We ran DFT (r2SCAN) on alpha-Mg<sub>2</sub>V<sub>2</sub>O<sub>7</sub>(10-1) surface (P2<sub>1</sub>/c) (O termination above O, O and MgV) and found that its calculated surface bandgap E<sub>g</sub> is 3.29 eV.

We ran DFT (r2SCAN) on PrMoO<sub>4</sub>Br(001) surface (P-1) (Br termination above O) (remark: 4f levels left out) and found that its calculated surface bandgap E<sub>g</sub> is 2.42 eV.

When the (110) surface of Zn4B6O13 (I-43m) (ending in half a plane of B over 2 O) is calculated with DFT (r2SCAN), the calculated surface bandgap E<sub>g</sub> is 3.67 eV.

We ran DFT (r2SCAN) on Cu<sub>2</sub>Nb<sub>8</sub>O<sub>21</sub>(010) surface (C2/m) (half a plane of Cu termination above 6 O) and found that its calculated surface bandgap E<sub>g</sub> is 1.04 eV.

We ran DFT (r2SCAN) on CsB<sub>9</sub>H<sub>14</sub>(100) surface (P-1) (H (out of BH) termination above 2 H (out of B<sub>2</sub>H<sub>5</sub>), half a plane of H, half a plane of H, B<sub>2</sub>H<sub>3</sub> (out of B<sub>2</sub>H<sub>5</sub>), B, B (out of BH) and BH) and found that its calculated surface bandgap E<sub>g</sub> is 4.06 eV.

When ordered Mg<sub>0.75</sub>Hg<sub>0.25</sub>S(010) surface (Pmn2<sub>1</sub>) (MgHgS<sub>2</sub> termination above Mg<sub>2</sub>S<sub>2</sub>) is calculated with DFT (r2SCAN), the calculated surface bandgap E<sub>g</sub> is 2.53 eV.

When LiLa<sub>4</sub>NiO<sub>8</sub>(131) surface (Cmmm) (half a plane of O termination above 2 La) is calculated with r2SCAN+U, the calculated surface bandgap E<sub>g</sub> is 1.43 eV.

When the (001) surface of KInP2O7 (P21/c) (ending in half a plane of O over O) is calculated with DFT (r2SCAN), the calculated surface bandgap E<sub>g</sub> is 3.91 eV.

When BaB<sub>2</sub>S<sub>4</sub>(10-14) surface (R-3c) (S termination above Ba) is calculated with r2SCAN+rVV10, the calculated surface bandgap E<sub>g</sub> is 2.73 eV.

We ran DFT (r2SCAN) on B1 MgO(110) surface (MgO termination above MgO) and found that its calculated surface bandgap E<sub>g</sub> is 2.76 eV.

We ran DFT (r2SCAN) on GdTa<sub>3</sub>O<sub>9</sub>(001) surface (P2<sub>1</sub>/m) (2 O termination above Gd) and found that its calculated surface bandgap E<sub>g</sub> is 3.35 eV.

We ran DFT (r2SCAN) on melilite-type Sr<sub>2</sub>ZnGe<sub>2</sub>O<sub>7</sub>(100) surface (O termination above Sr) and found that its calculated surface bandgap E<sub>g</sub> is 2.98 eV.

When ordered CuGa<sub>0.5</sub>Al<sub>0.5</sub>Te<sub>2</sub>(001) surface (I-42m) (half a plane of Cu termination above 2 Te) is calculated with r2SCAN+rVV10, the calculated surface bandgap E<sub>g</sub> is 0.52 eV.

We ran r2SCAN+rVV10 on the (010) surface of NH4Sn(SO4)F (P21/c) (ending in H over N) and found that its calculated surface bandgap E<sub>g</sub> is 4.46 eV.

We ran DFT (r2SCAN) on ZrP<sub>2</sub>O<sub>7</sub>(100) surface (Pa-3) (O termination above P) and found that its calculated surface bandgap E<sub>g</sub> is 3.95 eV.

When Rb<sub>4</sub>CdBr<sub>6</sub>(11-20) surface (R-3c) (2 Rb termination above 2 Br) is calculated with r2SCAN+rVV10, the calculated surface bandgap E<sub>g</sub> is 3.85 eV.

We ran r2SCAN+rVV10 on the (100) surface of Ca11InSb9 (Iba2) (ending in 2 Ca over Sb) and found that its calculated surface bandgap E<sub>g</sub> is 0.82 eV.

When KAsO<sub>3</sub>(010) surface (P2<sub>1</sub>2<sub>1</sub>2<sub>1</sub>) (O termination above O) is calculated with DFT (r2SCAN), the calculated surface bandgap E<sub>g</sub> is 3.20 eV.

We ran DFT (r2SCAN) on BaCu<sub>2</sub>S<sub>2</sub>(001) surface (I4/mmm) (half a plane of Ba termination above S) (remark: The ionisation energy lies outside the usual range, so it may be wrong) and found that its calculated surface bandgap E<sub>g</sub> is 0.37 eV.

When monoclinic LaPO<sub>4</sub>(011) surface (O termination above O and La) is calculated with DFT (r2SCAN), the calculated surface bandgap E<sub>g</sub> is 5.15 eV.

When Au<sub>2</sub>SnF<sub>8</sub>(01-1) surface (P-1) (F termination above F and F) is calculated with r2SCAN+rVV10, the calculated surface bandgap E<sub>g</sub> is 1.93 eV.

We ran r2SCAN+rVV10 on the UTe4Br5 (011) surface (P-1, no. 2) (outermost layer Te, subsurface Te, Te (out of Te2Br), Te, Te, TeBr (out of Te2Br), TeBr, Te and 2 Br) and found that its calculated surface bandgap E<sub>g</sub> is 0.94 eV.

When LuWO<sub>4</sub>Cl(111) surface (P-1) (LuO termination above OCl) is calculated with DFT (r2SCAN), the calculated surface bandgap E<sub>g</sub> is 3.87 eV.

We ran DFT (r2SCAN) on NaCdVO<sub>4</sub>(010) surface (Cmcm) (2 O termination above Na) and found that its calculated surface bandgap E<sub>g</sub> is 3.03 eV.

We ran r2SCAN+rVV10 on NH<sub>4</sub>NaSO<sub>4</sub>·2H<sub>2</sub>O(001) surface (P2<sub>1</sub>2<sub>1</sub>2<sub>1</sub>) (Na termination above O) and found that its calculated surface bandgap E<sub>g</sub> is 5.51 eV.

We ran DFT (r2SCAN) on Ba<sub>4</sub>B<sub>2</sub>ON<sub>4</sub>(310) surface (Cmce) (N termination above Ba) and found that its calculated surface bandgap E<sub>g</sub> is 1.59 eV.

We ran r2SCAN+rVV10 on BaAg<sub>4</sub>Te<sub>3</sub>(001) surface (P4/mmm) (half a plane of Ba termination above Te) and found that its calculated surface bandgap E<sub>g</sub> is 0.47 eV.

When the (011) surface of Ho2Zn(SO4)2(TeO3)2 (P-1) (ending in O over half a plane of S2O2, O, O and Ho) is calculated with DFT (r2SCAN) (remark: 4f levels left out), the calculated surface bandgap E<sub>g</sub> is 3.76 eV.

When low clinoenstatite MgSiO<sub>3</sub>(010) surface (half a plane of O termination above MgO) is calculated with DFT (r2SCAN), the calculated surface bandgap E<sub>g</sub> is 4.80 eV.

We ran DFT (r2SCAN) on Mg<sub>2</sub>CdO<sub>3</sub>(10-10) surface (P-3m1) (O (out of MgO) termination above Mg (out of MgO) and CdO) and found that its calculated surface bandgap E<sub>g</sub> is 1.24 eV.

We ran r2SCAN+rVV10 on the (0001) surface of InGeTe3 (P-31m) (ending in 3 Te over Ge) and found that its calculated surface bandgap E<sub>g</sub> is 0.73 eV.

When the (310) surface of NiCoCr4S8 (F-43m) (ending in half a plane of S over Cr (out of NiCoCr2), half a plane of S, half a plane of Cr2S4, half a plane of S, NiCoCr (out of NiCoCr2), half a plane of S and Cr2S4) is calculated with DFT (r2SCAN), the calculated surface bandgap E<sub>g</sub> is 0.00 eV.